Calculated properties

Mg3S2Se (#119) was studied in PET-MAD-S 1.6 (machine-learned potential), where its energy of formation equals -1.6 eV per atom. SiSbCl (#156) was studied in DFT (LDA), where its energy of formation equals -0.1 eV per atom.